Formula & Case & Method & Remark & Pseudocubic short-axis length [Å] & Intermediate pseudocubic lattice constant [Å] & Long-axis lattice parameter of the pseudocubic cell [Å] \\
\hline
antipolar orthorhombic (Pbca) ZrO2 with Mg on 6.25% of the cation sites and compensating vacancies on 3.12% of the O sites & clamped to the polar phase's (111) plane at +2% biaxial strain, in its own lowest orientation, one quasi-random Zr30Mg2O62 cell & r2SCAN meta-GGA & not checked against measurements & 5.104 & 5.184 & 5.271 \\
N-doped monoclinic HfO2 (P21/c) with N on 3.12% of anion sites and charge-compensating vacancies on 1.56% of O sites & epitaxially constrained to the polar phase's -2% biaxially strained (001) plane, in its own most stable orientation, Hf32O61N2 cell & DFT (PBEsol) & not checked against measurements & 4.919 & 5.120 & 5.355 \\
non-polar orthorhombic HfO2 (space group Pbcn) doped with 6.25 cat.% Sc and charge-balanced by oxygen vacancies on 1.56% of oxygen sites & -2% biaxial strain relative to the polar phase's (001) plane, lowest-energy orientation for this phase, one Hf30Sc2O63 SQS cell & r2SCAN+rVV10 & not checked against measurements & 4.918 & 5.120 & 5.693 \\
antipolar orthorhombic (Pbca) Hf0.5Zr0.5O2 with Sr on 3.12% of the cation sites and compensating vacancies on 1.56% of the O sites & clamped to the polar phase's (111) plane at +3% biaxial strain, in its own lowest orientation, one quasi-random Zr16Hf15SrO63 cell & DFT (PBEsol) & not checked against measurements & 5.102 & 5.138 & 5.311 \\
ZrO2, tetragonal, S.G. P42/nmc, cation sites 6.25% Y and 6.25% V & stress-free, Zr28Y2V2O64 SQS supercell, one configuration & r2SCAN+rVV10 & not checked against measurements & 5.089 & 5.118 & 5.196 \\
Mg-doped polar orthorhombic HfO2 (Pca2₁) with Mg on 6.25% of cation sites and charge-compensating vacancies on 3.12% of O sites & 0% biaxial strain relative to the polar phase's (111) plane, lowest-energy orientation for this phase, one Hf30Mg2O62 SQS cell & r2SCAN+rVV10 & not checked against measurements & 5.028 & 5.047 & 5.214 \\
Sc,Mo co-doped antipolar orthorhombic Pbca ZrO2 with 12.5% Sc and 6.25% Mo on the cation sites & stress-free, Zr26Sc4Mo2O64 SQS supercell, one configuration & r2SCAN+rVV10 & not checked against measurements & 5.015 & 5.066 & 5.243 \\
tetragonal (P42/nmc) phase of HfO2 doped with Pr on 18.8% of cation sites, with 4.69% of the O sites vacant for charge compensation & stress-free, Hf26Pr6O61 SQS supercell, one configuration & HSE06 hybrid DFT & not checked against measurements; the tetragonal cell is distorted, and is tetragonal only on average; nearer to cubic than to tetragonal & 5.168 & 5.178 & 5.201 \\
polar orthorhombic (Pca21) Hf0.5Zr0.5O2 with Ba on 3.12% of the cation sites and compensating vacancies on 1.56% of the O sites & clamped to the polar phase's (111) plane at +3% biaxial strain, in its own lowest orientation, one quasi-random Zr16Hf15BaO63 cell & r2SCAN meta-GGA & not checked against measurements & 5.123 & 5.152 & 5.364 \\
polar orthorhombic (Pca21) Hf0.5Zr0.5O2 with Zn on 3.12% of the cation sites and compensating vacancies on 1.56% of the O sites & clamped to the polar phase's (001) plane at +2% biaxial strain, in its own lowest orientation, one quasi-random Zr16Hf15ZnO63 cell & DFT (PBEsol) & not checked against measurements & 4.976 & 5.133 & 5.341 \\
monoclinic (P21/c) Hf0.5Zr0.5O2 with La on 9.38% of the cation sites and P on 9.38% of the cation sites & stress-free, one quasi-random Hf13Zr13La3P3O64 cell & DFT (PBEsol) & not checked against measurements & 5.166 & 5.173 & 5.431 \\
In-doped polar orthorhombic HfO2 (Pca2₁) with In on 6.25% of cation sites and charge-compensating vacancies on 1.56% of O sites & +2% biaxial strain relative to the polar phase's (111) plane, lowest-energy orientation for this phase, one Hf30In2O63 SQS cell & DFT-LDA & not checked against measurements & 5.027 & 5.042 & 5.235 \\
polar orthorhombic (Pca21) ZrO2 with Ca on 6.25% of the cation sites and compensating vacancies on 3.12% of the O sites & clamped to the polar phase's (111) plane at 0% biaxial strain, in its own lowest orientation, one quasi-random Zr30Ca2O62 cell & r2SCAN+rVV10 & not checked against measurements; the best-oriented polar phase is strongly distorted & 5.096 & 5.147 & 5.216 \\
Hf0.5Zr0.5O2, tetragonal, S.G. P42/nmc, cation sites 12.5% Sc and 6.25% Mo & stress-free, Hf13Zr13Sc4Mo2O64 SQS supercell, one configuration & DFT (PBEsol) & not checked against measurements & 5.052 & 5.070 & 5.164 \\
La-substituted Pbca ZrO2 (antipolar orthorhombic), La/(all cations) = 6.25%, compensating O vacancy site fraction = 1.56% & 0% biaxial strain relative to the polar phase's (111) plane, lowest-energy orientation for this phase, one Zr30La2O63 SQS cell & DFT-LDA & not checked against measurements & 5.018 & 5.070 & 5.235 \\
Ca-substituted Pbca Hf0.25Zr0.75O2 (antipolar orthorhombic), Ca/(all cations) = 6.25%, compensating O vacancy site fraction = 3.12% & stress-free, Zr23Hf7Ca2O62 SQS supercell, one configuration & r2SCAN+rVV10 & not checked against measurements & 5.023 & 5.115 & 5.266 \\
non-polar orthorhombic (Pbcn) HfO2 with N on 3.12% of the anion sites and F on 3.12% of the anion sites & Hf32O60N2F2 cell at its equilibrium lattice parameters & r2SCAN+rVV10 & not checked against measurements & 4.925 & 5.203 & 5.688 \\
Pca2₁ Hf0.5Zr0.5O2 with 6.25% Sn on the cation sites & -2% biaxial strain relative to the polar phase's (001) plane, lowest-energy orientation for this phase, one Hf15Zr15Sn2O64 SQS cell & DFT (PBEsol) & not checked against measurements & 4.932 & 5.143 & 5.267 \\
antipolar orthorhombic (Pbca) Hf0.5Zr0.5O2 with Se on 1.56% of the anion sites & stress-free, Hf16Zr16O63Se SQS supercell, one configuration & DFT-LDA & not checked against measurements & 4.993 & 5.028 & 5.215 \\
yttrium and molybdenum co-doped o-HfO2 (Pbcn), dopant contents 6.25% Y and 3.12% Mo of cation sites & stress-free, Hf29Y2MoO64 SQS supercell, one configuration & r2SCAN meta-GGA & not checked against measurements & 4.925 & 5.232 & 5.753 \\
lanthanum and chlorine co-doped monoclinic ZrO2 (P21/c) with cation-site and anion-site dopant fractions of 6.25% and 3.12% respectively & stress-free, Zr30La2O62Cl2 SQS supercell, one configuration & DFT (PBEsol) & not checked against measurements & 5.168 & 5.290 & 5.302 \\
polar orthorhombic (Pca21) ZrO2 with Sc on 12.5% of the cation sites and compensating vacancies on 3.12% of the O sites & clamped to the polar phase's (001) plane at 0% biaxial strain, in its own lowest orientation, one quasi-random Zr28Sc4O62 cell & DFT (PBEsol) & not checked against measurements & 5.053 & 5.090 & 5.218 \\
antipolar orthorhombic (Pbca) Hf0.75Zr0.25O2 with Ga on 12.5% of the cation sites and compensating vacancies on 3.12% of the O sites & stress-free, one quasi-random Hf21Zr7Ga4O62 cell & r2SCAN+rVV10 & not checked against measurements & 4.987 & 5.040 & 5.186 \\
Y,Ta co-doped antipolar orthorhombic Pbca Hf0.5Zr0.5O2 with 6.25% Y and 6.25% Ta on the cation sites & 0% biaxial strain relative to the polar phase's (001) plane, lowest-energy orientation for this phase, one Hf14Zr14Y2Ta2O64 SQS cell & DFT (PBEsol) & not checked against measurements & 5.020 & 5.044 & 5.247 \\
Gd-substituted Pbca HfO2 (antipolar orthorhombic), Gd/(all cations) = 6.25%, compensating O vacancy site fraction = 1.56% & -3% biaxial strain relative to the polar phase's (111) plane, lowest-energy orientation for this phase, one Hf30Gd2O63 SQS cell & DFT-LDA & not checked against measurements & 4.937 & 4.979 & 5.122 \\
non-polar orthorhombic (Pbcn) ZrO2 with Ba on 6.25% of the cation sites and Ta on 12.5% of the cation sites & stress-free, one quasi-random Zr26Ta4Ba2O64 cell & DFT (PBEsol) & not checked against measurements & 4.993 & 5.223 & 5.642 \\
Y-substituted Pbca HfO2 (antipolar orthorhombic), Y/(all cations) = 6.25%, compensating O vacancy site fraction = 1.56% & -3% biaxial strain relative to the polar phase's (001) plane, lowest-energy orientation for this phase, one Hf30Y2O63 SQS cell & DFT-LDA & not checked against measurements & 4.843 & 5.038 & 5.244 \\
antipolar orthorhombic (Pbca) ZrO2 & clamped to the polar phase's (011) plane at +3% biaxial strain, in its own lowest orientation & DFT (PBEsol) & not checked against measurements & 5.027 & 5.100 & 5.415 \\
Lu-doped polar orthorhombic ZrO2 (Pca2₁) with Lu on 6.25% of cation sites and charge-compensating vacancies on 1.56% of O sites & 0% biaxial strain relative to the polar phase's (111) plane, lowest-energy orientation for this phase, one Zr30Lu2O63 SQS cell & r2SCAN meta-GGA & not checked against measurements & 5.082 & 5.126 & 5.285 \\
tetragonal (P42/nmc) ZrO2 with Eu on 6.25% of the cation sites and compensating vacancies on 1.56% of the O sites & stress-free, one quasi-random Zr30Eu2O63 cell & r2SCAN+rVV10 & not checked against measurements & 5.104 & 5.113 & 5.189 \\
Gd-doped polar orthorhombic HfO2 (Pca2₁) with Gd on 12.5% of cation sites and charge-compensating vacancies on 3.12% of O sites & +2% biaxial strain relative to the polar phase's (001) plane, lowest-energy orientation for this phase, one Hf28Gd4O62 SQS cell & DFT (PBEsol) & not checked against measurements & 5.007 & 5.165 & 5.355 \\
Gd-doped m-Hf0.75Zr0.25O2 (P21/c), 6.25 cat% Gd, with 1.56% compensating O vacancies & stress-free, Hf23Zr7Gd2O63 SQS supercell, one configuration & DFT-LDA & not checked against measurements & 5.097 & 5.159 & 5.254 \\